Task: estimate the a mean-field microkinetic model on rev-vdW-DF2 (worse than guessing on published processes) result for PtSi deposition on the Si-terminated (011) face of PtSi (indexed with b < a < c) by thermal ALD with successive exposures to PtF6, SiHCl3 and H2 (doses: 10 Pa for 2 s then 100 Pa for 10 s then 100 Pa for 10 s, with 5 s purges) (remark: this model missed its lab check; saturation is unsure, as dense layers rebuild the surface; no growth of PtSi; that may be false, as this functional puts deposition too far uphill).
Answer: net Pt GPC at 100 °C 0.00 atoms/nm², net Si GPC at 100 °C 0.00 atoms/nm², net Pt GPC at 200 °C 0.00 atoms/nm², net Si GPC at 200 °C 0.00 atoms/nm², net Pt GPC at 300 °C 0.00 atoms/nm² and net Si GPC at 300 °C 0.00 atoms/nm²